DFT results

At the r²SCAN+U level, Cr2PaMoO8 (C2) shows a shortest Cr–O distance of 1.95 Å, a shortest Mo–O distance of 1.95 Å and a shortest Pa–O distance of 2.10 Å.

According to r2SCAN meta-GGA, orthorhombic CrFe3Al2 (Cmmm) has a shortest Cr–Fe distance of 2.43 Å and a shortest Fe–Al distance of 2.48 Å.

At the r2SCAN meta-GGA level, RbIF8 (P4/nmm) shows a shortest I–F distance of 1.91 Å and a shortest Rb–F distance of 3.00 Å.

At the r²SCAN+rVV10 level, Cs2NaTlBi2 (Ibam) shows a shortest Tl–Bi distance of 3.07 Å, a shortest Na–Bi distance of 3.27 Å and a shortest Cs–Bi distance of 3.85 Å.

At the r2SCAN meta-GGA level, rhombohedral Co3IrSb12 (R-3) shows a shortest Co–Sb distance of 2.51 Å and a shortest Ir–Sb distance of 2.62 Å.

At the r²SCAN+rVV10 level, cubic La4PS3 (Pm-3m) shows a shortest La–P distance of 2.96 Å and a shortest La–S distance of 2.96 Å.

According to r2SCAN meta-GGA, Co4Ni4Pt (I4/mmm) has a shortest Co–Co bond length of 2.38 Å, a shortest Ni–Ni bond length of 2.43 Å and a shortest Ni–Pt distance of 2.56 Å.

At the r2SCAN meta-GGA level, Zn3MnS4 (Pmn21) shows a shortest Zn–S distance of 2.32 Å and a shortest Mn–S distance of 2.38 Å.